DFT results

formula, symmetry, system, functional, remark, result
the gas-phase reaction Zn(tBu)2 → ZnH(tBu) + Me2C=CH2, -, -, r²SCAN-D4//PBE0-D3(BJ), not checked against measurements, enthalpy of reaction at 298 K 73.4 kJ mol⁻¹
RhF6* dissociation to RhF5* + F* at the (111) surface of rhodium, -, -, harmonic transition-state theory on r²SCAN+rVV10//rev-vdW-DF2, the same calculation in rev-vdW-DF2 missed its lab check on barriers; the energy of spin polarization is rev-vdW-DF2's; the slab's lower magnetic state isn't used, log10 kf(200 °C) in s⁻¹ 12.2; log10 kf(300 °C) in s⁻¹ 12.4; log10 kf(400 °C) in s⁻¹ 12.4
CoSi2 (cobalt disilicide), -, "(221) slab, fluorite structure, unreconstructed, terrace ending in a whole Si-Co-Si layer, vicinal to (111), lowest-energy edge termination in PBEsol at midway chemical potentials, whose least coordinated atom is Co with 6 neighbours, stoichiometric", RPBE on rescaled PBEsol geometries, not checked against measurements, surface formation energy 1.49 J/m2
wurtzite aluminum nitride, No. 186, "P at the N position, charge +1, spin 1/2, about C3v symmetry", r²SCAN on HSE06 geometries, -, total spin-up minus spin-down population of the Al atoms 0.12 electrons; total spin-up minus spin-down population of the N atoms 0.40 electrons; total spin-up minus spin-down population of the P atoms 0.48 electrons
gaseous Al(C14H26N3)(Et)2 (C14H26N3 has SMILES CC(C)(C)NCc1ccc(CNC(C)(C)C)[n-]1), -, "from the crystal with space group P21/c, 4 formula units per primitive cell", rev-vdW-DF2, -, dipole moment magnitude 1.83 D; average Al–N bond length 2.140 Å; average Al–C bond length 1.994 Å
otherwise H-covered Ge(001)-2×1, -, "reaction SiHCl3(g) → SiCl3* + H* (dissociative adsorption) at the two atoms of one dimer (bare Ge and bare Ge), 2.56 nm² cell", RPBE//r²SCAN+rVV10, not checked against measurements, adsorption energy of the reactant before it reacts (negative values mean binding) 0.26 eV; product energy referenced to the separated reactants -0.81 eV
clean c-TaN(100) with a distorted structure, -, "Si atom (bonded to 3 C and Cl) of intact adsorbed SiMe3Cl, coverage 0.65 per nm²", r²SCAN+rVV10, "the thin slab distorts; the surface is metastable, as it has a lower form; at best metastable, as a reacted form is lower", minimum Si–C bond length 1.85 Å; longest Si–C bond 1.86 Å; silicon–chlorine bond length 2.13 Å; Δz above the uppermost heavy atom of the adsorbate-free surface 3.2 Å
Co(0001) (clean surface), -, "ordered monolayer of the carboxylic acid C13H26O2 (R-COOH → RCOO* + ½ H2, R = dodecyl), 5.44 molecules per nm², 2 per cell", rev-vdW-DF2, this kind of calculation missed its lab check; such tilts were far too large, mean θ_tilt (tail axis to surface normal) 24 °
Rh atom inserted into amorphous WSi2, -, "relaxed from the largest voids, mean over sites", DFT-r2SCAN, this method missed its lab check; a learned potential made the glass; a lower path may be missing; other atoms move most in some hops; single hops understate the barrier to diffusion, "lowest barrier for a single hop 1.30 eV; transition-state solution energy for the easiest hop, relative to bulk rhodium -0.67 eV"
beta-silicon nitride, No. 176, "interstitial Fe atom, charge -2, spin 1, about Cs symmetry, nucleus: N with 3 Si at 1.75 to 1.79 Å, 2.45 Å from the atom with the most spin", DFT-HSE06, -, ¹⁴N HFC principal value Aii (lowest in magnitude) 1.46 MHz; intermediate-magnitude principal value of the ¹⁴N hyperfine tensor 1.49 MHz; ¹⁴N HFC tensor principal value of greatest magnitude 3.20 MHz; core-polarization contribution to the ¹⁴N isotropic hyperfine coupling constant -0.12 MHz
gas-phase dissociative ionization e⁻ + RhCp(CO)(SMe2) → Rh(CO)(SMe2)⁺ + Cp + 2 e⁻, -, -, ωB97M-V//ωB97X-D3(BJ), not checked against measurements; a ground state's spin is unsure, "Eth (thermochemical, 0 K) 10.03 eV"
4H-SiC, P63mc, "Ge on Si's site next to a vacancy of C, 4H polytype, charge -1, spin 1/2, on the hexagonal site of C and the hexagonal site of Si, about C1 symmetry, nucleus: Si with 3 C at 1.89 to 2.00 Å and 1 Si at 2.56 Å, 3.07 Å from the atom with the most spin", DFT-HSE06, the isotropic part lacks core polarization, A_iso(²⁹Si) -43.0 MHz; ²⁹Si anisotropic HFCC A_aniso (A∥ = A_iso + 2A_aniso) -4.81 MHz
gaseous MoH2Cl3, -, name: trichlorodihydridomolybdenum, ωB97M-V//ωB97X-D3(BJ), -, Mo 4d AO contribution to the ionized MO (vertical ionization) 71 %; Cl 3p AO contribution to the ionized MO (vertical ionization) 27 %; root-mean-square (RMS) radius of the orbital from which the electron is removed in vertical ionization 1.6 Å
B3 aluminum arsenide, -, "La at the Al position, neutral, 1e20 defects/cm³", PBEsol (partly with r²SCAN force constants) + T-matrix and Boltzmann transport, "the same calculation in r2SCAN missed its lab check; from a small supercell, whose images affect the defect strongly", "lattice thermal conductivity suppression (1 − κL/κL,0) at 300 K 70 %; defect contribution to the thermal resistivity at 300 K 33 m K/kW"
the gas-phase dissociative ionization e⁻ + Si(tBu)F2 → Si(tBu)F⁺ + F + 2 e⁻, -, -, B2GP-PLYP-D3(BJ)//ωB97X-D3(BJ), not checked against measurements, "Eth (thermochemical, 0 K) 13.23 eV"
gas-phase reaction Al(vinyl)3 → Al(vinyl)2 + vinyl, -, -, ωB97M-V//PBE0-D3(BJ), not checked against measurements, ΔH_diss(298 K) of the bond 397.2 kJ mol⁻¹; ΔGr at 298 K and 1 bar 344 kJ mol⁻¹; ΔGr at 500 K and 1 bar 306 kJ mol⁻¹; ΔGr at 700 K and 1 bar 269 kJ mol⁻¹
pair of neutral He and Ar atoms in vacuum, -, "lowest electronic state found, classical scattering by the repulsive part of the potential, by centre-of-mass energy", scalar-relativistic ωB97M-V, the same calculation in r2SCAN missed its lab check on noble gases' repulsion below 80 eV, transport cross section at 100 eV 1.28 Å²; transport cross section at 300 eV 0.565 Å²; transport cross section at 1000 eV 0.190 Å²; transport cross section at 3000 eV 0.0552 Å²
yttrium- and titanium-doped Pca2_1 Hf0.5Zr0.5O2 with the two dopants on 12.5% and 6.25% of the cation sites respectively and 3.12% of the O sites vacant for charge compensation, -, "stress-free, one quasi-random Hf13Zr13Y4Ti2O62 cell, single domain, axis 1 the long one and 3 along the polarization as counted from fluorite", r²SCAN+rVV10, not checked against measurements, "d33 -1.1 pm/V; d31 -1.1 pm/V; d32 -1.0 pm/V; d15 -0.4 pm/V; d24 10.4 pm/V; thin-film piezoelectric coefficient d33,f along c, substrate-clamped -1.75 pm/V"
wurtzite GaN, P63mc, "interstitial F, charge +1, C1 symmetry, atom: the defect's F, with 1 N and 1 Ga as neighbours", DFT-r2SCAN, -, on-site force constant along the stiffest axis (all other atoms fixed) 27.5 eV/Å²; on-site force constant along the intermediate principal axis (all other atoms fixed) 4.68 eV/Å²; self-force constant along the softest principal axis with the rest of the lattice frozen 0.74 eV/Å²
YAG (Y3Al5O12), Ia-3d, "Na on Al's site, on the 16a site with 6 O neighbours at a mean 1.92 Å", DD-RSH-CAM, a lower state may be missing; a charge may not be stable; the host's gap may be too wide, charge-state transition level (2−/−) referenced to the VBM 2.55 eV; charge-state transition level (2−/−) under the CBM 5.54 eV
gas-phase reaction Al(C2H5)2(CH3O) → AlH(C2H5)(CH3O) + C2H4, -, -, optB88-vdW//PBE0-D3(BJ), the same calculation in ωB97M-V missed its lab check, enthalpy of reaction at 298 K 109.8 kJ mol⁻¹
reaction cyclo[CH2CH2CHCHCH]* → CpH* + H* on Sc/Si-terminated ScSi(010) (axes c < a < b), -, -, r²SCAN+rVV10//rev-vdW-DF2, "the same calculation in rev-vdW-DF2 missed its lab check; the barrier may be too low, as DFT didn't follow the whole path", transition-state energy relative to the adsorbed reactant 0.90 eV
dissociation of adsorbed SiHI2 into SiI2* and H* on Si-terminated C54 TiSi2(111), -, -, RPBE//rev-vdW-DF2, -, transition-state energy relative to the adsorbed reactant 0.26 eV
surface reaction CH3CH2OH(ads) + N(CH3)2(ads) → HN(CH3)2(ads) + CH3CH2O(ads) on Mo(110), -, -, optB88-vdW//rev-vdW-DF2, the same calculation in rev-vdW-DF2 missed its lab check, activation barrier with respect to the separately adsorbed reactants 0.41 eV